DFT results

## AlN(10-10) (initially clean) + 1.1 HBr(ads) per nm², 0.93 nm² cell
r2SCAN+rVV10 results
remark: from a provisional projection
mean Br-Al ICOHP (added Br bonded to 1 Al): -6.61 eV
mean Br-Al bond order ICOBI (added Br bonded to 1 Al): 0.85